DFT results

Within r2SCAN, Rh2Sn [Pnma, No. 62] (-1% uniaxial strain along [010]) is found to have a longest distance from Sn to its first shell of neighbours of 2.934 Å and a mean transverse strain of 0.432 %.